{"formula": "RuAl (CsCl-type) Σ9[1-10](221) STGB with Ti on Al sites", "case": "segregant areal density 1.25 nm^-2", "xc": "r²SCAN", "remark": "the solute's site lies off the boundary plane", "minimum Ti–Ru separation [Å]": 2.51, "minimum Ti–Al separation [Å]": 2.92, "Bader charge on the titanium solute [e]": 1.49, "increase in normal expansion over the pure, solute-free grain boundary [Å]": 0.01}